Simulation summary

r²SCAN with HSE06 band edges predicts that As on P's site in IrSbP (P21/c) (in the growth that favours it most) has a formation energy with Fermi level at valence band top (charge 0) of 0.09 eV and a formation energy with Fermi level at valence band top (charge -2) of 3.19 eV.
r²SCAN+rVV10 with HSE06 band edges predicts that a Cl monovacancy in DyNa3Cl6 (P21/c, #14) (at (0.25, 0.69, 0.42) on a 4e lattice site) (remark: 4f levels left out) has a transition level above valence band (+1/0) of 5.19 eV, a transition level below conduction band (+1/0) of 1.57 eV, a transition level above valence band (0/-1) of 5.80 eV and a transition level below conduction band (0/-1) of 0.96 eV.
HSE06 gives a (11-20) slab of silver nitrate (AgNO3) (R3c, #161) (terminated by O over O and O, from the bulk band edges) an electron affinity of 4.24 eV.
HSE06 gives Te vacancy in Na3NdSc2Te6 (C2/m) (site 8j at 0.25 0.18 0.27) (remark: further charges may be stable; 4f levels left out) a transition level above valence band (+2/+1) of 1.40 eV, a transition level below conduction band (+2/+1) of 0.12 eV, a transition level above valence band (+1/0) of 1.49 eV and a transition level below conduction band (+1/0) of 0.03 eV.
r2SCAN predicts that the (211) surface of cubic ZrO2 (Fm-3m) (ending in O (out of ZrO2) over ZrO (out of ZrO2) and ZrO2) has an outer atoms move out from slab middle (O) of 0.02 Å.
r2SCAN predicts that a (0001) slab of MoY6O12 (R-3, #148) (terminated by 3 O over 3 O and 3 Y, from the bulk band edges) has an ionization energy of 6.28 eV.
HSE06 predicts that a (001) slab of double perovskite calcium magnesium tungstate (terminated by Ca2O2 over 2 O, from the bulk band edges) has an ionization energy of 6.07 eV.
r²SCAN with HSE06 band edges gives a Cu monovacancy in ZrInCuSe3 (Cmcm, #63) a transition level above valence band (0/-1) of 0.00 eV and a transition level below conduction band (0/-1) of 0.79 eV.
r²SCAN+U gives a (010) slab of V3Sc2O8 (P-1, #2) (terminated by O over O and ScV) a theoretical gap at face of 0.84 eV.
r2SCAN predicts that a hole trapped by its own lattice distortion in Ga2CuAsSe2 (I-4m2, #119) (remark: no self-trapped carrier was found) has a trapping energy of 0.00 eV.
r²SCAN with HSE06 band edges gives a La dopant on a Sr site in antiferrodistortive strontium titanate (optimal growth conditions for forming the defect) (remark: further charges may be stable; By its imaginary polar vibration the perfect crystal would distort at 0 K, and these numbers are for the undistorted form) a formation energy with Fermi level at valence band top (charge +1) of -3.25 eV and a formation energy with Fermi level at valence band top (charge 0) of 0.14 eV.
r²SCAN+rVV10 predicts that a (100) slab of La2Se2S (Cmc21, #36) (terminated by La2Se2S over La2Se2S, from the bulk band edges) has an electron affinity of 3.01 eV.
r²SCAN+rVV10 predicts that a (100) slab of Cd2Hg2MgSe5 (I-4m2, #119) (terminated by Cd2Hg2MgSe5 over Cd2Hg2MgSe5) has a tensile surface stress averaged over directions of 0.3 N/m.
r²SCAN with HSE06 band edges gives antisite Se on the Cd sublattice in BeCdSe2 (Pna21, #33) a transition level above valence band (+2/+1) of 0.15 eV, a transition level below conduction band (+2/+1) of 2.67 eV, a transition level above valence band (+1/0) of 0.60 eV, a transition level below conduction band (+1/0) of 2.21 eV, a transition level above valence band (0/-1) of 1.80 eV and a transition level below conduction band (0/-1) of 1.02 eV.
r2SCAN gives the (01-18) surface of Zr3TiN4 (R-3m) (ending in Zr3TiN4 over Zr3TiN4) a work function of 2.25 eV.
r2SCAN gives a self-trapped electron in Bi2O3 (P-421c) (remark: no self-trapped carrier was found) a trapping energy of 0.00 eV.